DFT results

DFT-r2SCAN run on ThRuHg [Cmcm] finished: unscreened plasma energy of free electrons = 3.53 eV, least unscreened plasma energy over polarisations = 2.49 eV, lowest plasmon = 12.63 eV, plasmonic quality −ε1/ε2 at 633 nm = 0.04, sunlight absorbed by an opaque piece = 39 %, daylight through a 10 nm film = 22 %
DFT-r2SCAN run on FePt2Be [#123] finished: unscreened plasma energy of free electrons = 6.82 eV, least unscreened plasma energy over polarisations = 6.61 eV, lowest plasmon = 18.52 eV, plasmonic quality −ε1/ε2 at 633 nm = 0.02, sunlight absorbed by an opaque piece = 38 %, daylight through a 10 nm film = 21 %
DFT-r2SCAN run on MgPdCuGe [#216] finished: unscreened plasma energy of free electrons = 6.73 eV, lowest plasmon = 16.00 eV, sunlight absorbed by an opaque piece = 37 %, daylight through a 10 nm film = 28 %, mean interband ε2 from 800 to 2500 nm = 15
DFT-r2SCAN run on Rh2Al8Ge [#12] finished: unscreened plasma energy of free electrons = 4.57 eV, least unscreened plasma energy over polarisations = 4.13 eV, lowest plasmon = 17.65 eV, sunlight absorbed by an opaque piece = 40 %, daylight through a 10 nm film = 13 %, width of hyperbolic range = 0.00 eV
DFT-r2SCAN run on Rh4ZnAl3 [#139] finished: unscreened plasma energy of free electrons = 4.91 eV, least unscreened plasma energy over polarisations = 4.77 eV, lowest plasmon = 19.65 eV, sunlight absorbed by an opaque piece = 46 %, daylight through a 10 nm film = 27 %, width of hyperbolic range = 0.00 eV
r2SCAN+rVV10 run on Ba2AgAu3Sb4 [#115] finished: unscreened plasma energy of free electrons = 4.03 eV, least unscreened plasma energy over polarisations = 2.43 eV, lowest plasmon = 11.32 eV, sunlight absorbed by an opaque piece = 49 %, daylight through a 10 nm film = 28 %, width of hyperbolic range = 0.00 eV
DFT-r2SCAN run on Pr2Ni2In [#127] finished: unscreened plasma energy of free electrons = 3.58 eV, least unscreened plasma energy over polarisations = 3.24 eV, lowest plasmon = 12.73 eV, plasmonic quality −ε1/ε2 at 633 nm = 0.09, sunlight absorbed by an opaque piece = 38 %, daylight through a 10 nm film = 22 %
r2SCAN+rVV10 run on Ba2RhPdBi4 [Amm2] finished: unscreened plasma energy of free electrons = 2.96 eV, least unscreened plasma energy over polarisations = 1.95 eV, lowest plasmon = 11.34 eV, plasmonic quality −ε1/ε2 at 633 nm = 0.09, sunlight absorbed by an opaque piece = 47 %, daylight through a 10 nm film = 35 %